Task: estimate the LDA result for a neutral Rh monovacancy in Y₃Rh₂AuZn₃ in P31m (pure-element reservoirs, 27-atom supercell) (remark: doubtful: it includes the strain energy of another functional's geometry).
Answer: formation enthalpy 2.01 eV